First-principles data

## In-on-Hf substitutional defect near the amorphous HfO2/amorphous In3GaZn2O8 heterointerface, 2.1 Å into the amorphous HfO2 from interface 1, at a site bonded to 8 O
hybrid DFT (HSE06) results
remark: one site in one model; involves a charge at which the stack's own anions bond to each other; this method missed its lab check
(+1/-1) charge transition level above the VBM of amorphous In3GaZn2O8: 0.98 eV
depth of the (+1/-1) defect level below the conduction band edge of amorphous In3GaZn2O8: 1.29 eV
(+1/-1) charge transition level above the VBM of amorphous HfO2: 1.41 eV
depth of the (+1/-1) defect level below the conduction band edge of amorphous HfO2: 4.14 eV